crystal & system & functional & remark & closest Hf···Si contact, Hf of the molecule to Si of the surface [Å] & closest I···Ti contact, I of the molecule to Ti of the surface [Å] & maximum Hf-I bond elongation upon adsorption [%] & net Bader charge of the adsorbed molecule [e] \\
\hline
bare TiSi$_{2}$ (C54) (001) & HfI4 adsorbed, lateral cell area: 1.57 nm² & r2SCAN+rVV10 & the slab has a lower form & 2.58 & 2.85 & 15 & -0.77 \\